First-principles data

- IrBr$_{3}$ (iridium(III) bromide) (C2/m, No. 12): rVV10 harmonic average of the effective mass of holes over crystal directions 1.378 m₀
- HfTeSe4 (P2/m): HSE06+D3(BJ) (remark: doubtful) harmonic average of the effective mass of holes over crystal directions 0.162 m₀
- ordered Mg$_{0.25}$Cd$_{0.75}$Te$_{0.5}$Se$_{0.5}$ (Cmm2, No. 35): LDA (VWN) harmonic average of the effective mass of holes over crystal directions 0.189 m₀
- rubidium lutetium fluoride (Rb$_{3}$LuF$_{6}$) (C2/m, No. 12): HISS (remark: doubtful) harmonic average of the effective mass of holes over crystal directions 4.614 m₀
- GeBi$_{2}$Se$_{4}$ (R3m, No. 160): rev-vdW-DF2 harmonic average of the effective mass of holes over crystal directions 0.382 m₀
- ordered RbI$_{0.25}$Cl$_{1.75}$ (Amm2, No. 38): DFT (LDA) (remark: doubtful) harmonic average of the effective mass of holes over crystal directions 1.158 m₀
- ordered In$_{0.4}$Al$_{0.6}$P$_{0.6}$As$_{0.4}$ (Imm2, No. 44): DFT-PBEsol harmonic average of the effective mass of holes over crystal directions 0.224 m₀, Hill-averaged shear modulus G$_{H}$ 36.70 GPa, VRH Young's modulus 94.32 GPa, VRH Poisson's ratio 0.285, Vickers hardness predicted by an empirical model 5.541 GPa
- In$_{2}$S$_{3}$ (indium(III) sulfide) (Cm, No. 8): rVV10 harmonic average of the effective mass of holes over crystal directions 0.706 m₀
- Sn$_{2}$ZrS$_{5}$Se (Cm, No. 8): rVV10 (remark: doubtful: the gap is so narrow that the bands may be inverted) harmonic average of the effective mass of holes over crystal directions 0.561 m₀
- Ag3AsS4 (Pmn21): DFT (LDA) harmonic average of the effective mass of holes over crystal directions 0.449 m₀
- Cu2SiSeTe2 (Cmc21): DFT (LDA) harmonic average of the effective mass of holes over crystal directions 0.498 m₀
- TlAsP$_{2}$Se$_{6}$ (P2$_{1}$, No. 4): TASK harmonic average of the effective mass of holes over crystal directions 1.756 m₀
- potassium barium bismuth oxide (KBa$_{2}$BiO$_{5}$) (Immm, No. 71): vdW-DF2 (remark: doubtful) harmonic average of the effective mass of holes over crystal directions 1.855 m₀
- In$_{6}$P$_{2}$As$_{3}$Sb (Pmm2, No. 25): LAK harmonic average of the effective mass of holes over crystal directions 0.117 m₀
- lithium rhodium selenide (LiRhSe$_{2}$) (P$\bar{3}$m1, No. 164): DFT (LDA) harmonic average of the effective mass of holes over crystal directions 0.894 m₀
- Ga$_{2}$ZnCu$_{2}$Se$_{3}$S$_{2}$ (Cm, No. 8): DFT-r2SCAN harmonic average of the effective mass of holes over crystal directions 0.387 m₀, median of the energy distribution of optical transitions 5.113 eV, ΔH$_{mix}$ relative to Cu$_{2}$ZnGa$_{2}$S$_{5}$ (Cm) and Cu$_{2}$ZnGa$_{2}$Se$_{5}$ (Cm) -0.691 meV per atom
- SrMg2F6 (P-31m): DFT-r2SCAN (remark: doubtful) harmonic average of the effective mass of holes over crystal directions 5.847 m₀
- SnMg$_{3}$STe$_{2}$Se (Cm, No. 8): DFT-r2SCAN harmonic average of the effective mass of holes over crystal directions 0.410 m₀, median of the energy distribution of optical transitions 4.104 eV, ΔH$_{mix}$ relative to Mg$_{3}$SnSSe$_{3}$ (Cm) and Mg$_{3}$SnSTe$_{3}$ (Cm) 16.40 meV per atom
- monoclinic LaScTa2O8 (P2): BLYP (remark: doubtful) harmonic average of the effective mass of holes over crystal directions 3.617 m₀
- ordered In$_{0.5}$GaAl$_{0.5}$S$_{3}$ (C2/c, No. 15): SCAN+rVV10 (remark: doubtful) harmonic average of the effective mass of holes over crystal directions 0.525 m₀
- ordered Mg$_{0.125}$Hg$_{0.125}$Zn$_{0.75}$S$_{0.5}$Se$_{0.5}$ (Fmm2, No. 42): DFT-PBEsol harmonic average of the effective mass of holes over crystal directions 0.302 m₀, Hill-averaged shear modulus G$_{H}$ 25.96 GPa, VRH Young's modulus 68.91 GPa, max. Γ phonon freq. (computed cell) 358.5 cm⁻¹, ΔH$_{mix}$ relative to HgZn$_{3}$S$_{2}$Se$_{2}$ (Pmm2) and MgZn$_{3}$S$_{2}$Se$_{2}$ (Pmm2) -1.597 meV per atom, VRH Poisson's ratio 0.327
- MgCd3Te4 (P-43m): DFT (LDA) harmonic average of the effective mass of holes over crystal directions 0.204 m₀
- SnZrBr6 (R-3): r²SCAN+D3(BJ)-ATM harmonic average of the effective mass of holes over crystal directions 1.232 m₀
- ordered CaBiO$_{2}$I$_{0.25}$Cl$_{0.75}$ (Cm, No. 8): DFT-r2SCAN harmonic average of the effective mass of holes over crystal directions 1.657 m₀